Simulation summary

Calculations on C on the N site in hexagonal ordered Ti2Sn0.5Si0.5N [P-6m2] (substitution level 1/8) with HSE06 yield a DOS near EF (about ±0.4 eV) of 0.418 states/eV per atom.
Calculations on monoclinic NbPt5Cu2 [C2/m] with PBEsol (remark: doubtful: it relaxed to a cell whose proportions differ from the given one's by over 8%) yield a DOS near EF (about ±0.4 eV) of 0.633 states/eV per atom.
Calculations on a neutral vacancy on the Au sublattice (next to 8 Al and 3 Au) in trigonal CoAu3Al6 [P3m1] (simulation box of 40 atoms) with HSE06 yield a DOS near EF (about ±0.4 eV) of 0.185 states/eV per atom.
Calculations on a neutral vacancy on the La sublattice (12-fold site) in orthorhombic La2Al2Ge [Cmcm] (simulation box of 30 atoms) with LDA yield a DOS near EF (about ±0.4 eV) of 0.645 states/eV per atom.
Calculations on Ag on the Ti site in hexagonal TiCoSi [P-62m] (substitution level 1/9) with r2SCAN (remark: doubtful: the average over energy may be far from the value at the Fermi level itself, and can even change the other way) yield a DOS near EF (about ±0.4 eV) of 0.650 states/eV per atom.
Calculations on a neutral vacancy on the Sc sublattice in cubic ScFe4Ga [F-43m] (simulation box of 24 atoms) with BEEF-vdW yield a DOS near EF (about ±0.4 eV) of 0.939 states/eV per atom, a near-EF spin polarization of -31.56 %, a net μ_spin per cell of 31.27 Bohr magnetons and a largest atomic spin magnetic moment of 2.108 Bohr magnetons.
With HSE06, we obtain for neutral antisite In on the Rh sublattice in tetragonal Zr2Rh2In [P4/mbm] (simulation box of 30 atoms) a DOS near EF (about ±0.4 eV) of 0.468 states/eV per atom.
Calculations on Ge [I4/mmm] with AM05 yield a DOS near EF (about ±0.4 eV) of 0.443 states/eV per atom.
With r2SCAN, we obtain for Ga3BNAs3 [P1] a DOS near EF (about ±0.4 eV) of 0.071 states/eV per atom.
Calculations on Mg on the In site in orthorhombic Ca5Cu2In [Fmmm] (substitution level 1/4) with HSE06 yield a DOS near EF (about ±0.4 eV) of 0.532 states/eV per atom.
With PBEsol, we obtain for Br on the S site in rhombohedral Sc2InS [R-3m] (substitution level 1/7) a DOS near EF (about ±0.4 eV) of 0.491 states/eV per atom.
With r2SCAN+D3(BJ)-ATM, we obtain for Zn on the Al site (site 4 of 5) in trigonal Ti4CuAl5 [P3m1] (substitution level 1/20) a DOS near EF (about ±0.4 eV) of 0.707 states/eV per atom.